RbNaLiTlF₆ (P2₁/c, monoclinic); r²SCAN; energy of formation -2.6 eV/atom
Bi₂ZnO₄ (P2₁/c, monoclinic); r²SCAN+rVV10; energy of formation -1.4 eV/atom
GSO (Gd₂SiO₅); r²SCAN+rVV10; energy of formation -3.6 eV/atom
SrIn2S4 (Fddd); r²SCAN+rVV10; energy of formation -1.3 eV/atom
KB₅C (P4mm, tetragonal); r²SCAN; energy of formation -0.2 eV/atom
Ba₅Nb₂O₉(O₂) (Cmcm, orthorhombic); r²SCAN; energy of formation -3.0 eV/atom
ScWN₃ (C2/c, monoclinic); MS2; energy of formation -0.9 eV/atom
CaO (P6₃/mmc, hexagonal); r²SCAN; energy of formation -3.2 eV/atom; vs experiment: CaO (cubic, Fm-3m): formation enthalpy = -151.9 kcal/mol, or -3.294 eV/atom